Compound; Case; Functional; Remark; E_vac − E_CBM [eV]
Mo₃S₄Te₂; neutral S vacancy (site 3 of 4) in a sheet, 27-atom supercell; GGA-PBEsol; doubtful; 3.96